Mg4CdGeS4Te2 (Cm) by DFT (r2SCAN) => mean distance from Cd to its 6 nearest neighbours 2.862 Å, mean distance from Ge to its 6 nearest neighbours 2.892 Å
thortveitite-type Cd₂V₂O₇ by hybrid DFT (HSE06) => mean distance from Cd to its 6 nearest neighbours 2.320 Å